ZrNiAl (space group Pnma) by r2SCAN meta-GGA => Zr 4d PDOS at E_F (states/eV/Zr atom) 0.94, Ni 3d PDOS at E_F (states/eV/Ni atom) 0.39, Al 3p PDOS at E_F (states/eV/Al atom) 0.40
Sr₂Al₂Ge₂P (space group C2/m) by r2SCAN meta-GGA => bare Drude plasma energy 2.83 eV, lowest of the three principal unscreened plasma energies 1.60 eV, lowest plasmon energy ħω_pl 13.38 eV, total solar absorptance of an opaque surface 58 %, T_lum (film thickness 10 nm) 34 %, width of the photon-energy range with hyperbolic dispersion 0.25 eV
YAu₂ZnGa₂ (space group P3̄m1) by r2SCAN meta-GGA => L* value 78, a* (CIELAB colour) 3, b* 7, colour coordinate C* (CIELAB) 8
K₂NaLaBr₆ (space group P2₁/c) by r2SCAN+rVV10 => ΔE_f -2.06 eV atom⁻¹
SrAgZn2F8 (space group I-4) by r2SCAN meta-GGA => site-averaged Ag spin moment (incl. induced contributions) 1 μB
AuGe₂Te₂ (space group C2/c) by r2SCAN+rVV10 => real dielectric function ε_1(633 nm) 8.5, optical dielectric constant (imaginary part, 633 nm) 21
Mg2RhGeSi (space group C2/m) by r2SCAN meta-GGA => bulk modulus K 96 GPa
Rb6PoO6 (space group R-3) by r2SCAN meta-GGA => energy offset between the first and second valence bands 0.00 eV